pristine (101) facet of anatase TiO2, surface Ti atom (bonded to 5 O, and to O of the adsorbate; 0.7 Å below the adsorbate-free surface's top heavy atom) beside intact adsorbed acetone, surface concentration Γ = 0.86 nm⁻² | r²SCAN on r²SCAN+rVV10 geometries | Bader atomic charge q(Ti) in the electronic ground state: 2.31 e | Bader charge on core-ionised Ti, counting the hole's positive charge: 2.11 e